bare (0001) face of ruthenium, bis(ethylcyclopentadienyl)ruthenium adsorbed on a full inhibitor layer of butylamine (bound by BuNH2 → C4H10N* + ½ H2; 2.5 per nm²), less one molecule per cell,, 1.57 nm² cell
functional: optB88-vdW//r2SCAN+rVV10
remark: not checked against measurements
adsorption energy for molecular (undissociated) adsorption, negative if favourable: -1.21 eV

OH-terminated amorphous SiO2 (4.1 OH nm⁻²), H2 adsorbed on a full inhibitor layer of (diethylamino)trimethylsilane (bound by SiMe3(NEt2) + H* → SiC3H9* + C4H11N; 2.8 per nm²), 1.45 nm² cell
functional: r2SCAN+rVV10
remark: this method missed its lab check on layers' densities and losses; one patch of a glass that a learned potential made; the slab has a lower form
adsorption energy for molecular (undissociated) adsorption, negative if favourable: -0.02 eV

bare W(110), HfCl4 adsorbed on a full inhibitor layer of CF3COOH (bound by CF3COOH → C2OF3* + O* + ½ H2; 3.4 per nm²), less one molecule per cell,, 1.48 nm² cell
functional: r2SCAN+rVV10
remark: not checked against measurements
adsorption energy for molecular (undissociated) adsorption, negative if favourable: -1.57 eV

amorphous Si3N4 with 4.3 NH2 and 4.3 NH per nm², RuO4 adsorbed on a full inhibitor layer of 2,2,6,6-tetramethyl-3,5-heptanedione (enol) (bound by Hthd + NH2* → C11H19O2* + NH3; 1.7 per nm²), less one molecule per cell,, 1.16 nm² cell
functional: optB88-vdW//r2SCAN+rVV10
remark: not checked against measurements; one patch of a glass that a learned potential made; the reference layer relaxed to a lower form; the slab has a lower form
adsorption energy for molecular (undissociated) adsorption, negative if favourable: -0.89 eV